DyAl (Pbcm): theory against experiment

Density
- calculated, DFT-r2SCAN: 6.8 g/cm³
- measured: 6.783 g/cm³ (rhombic, X-ray density)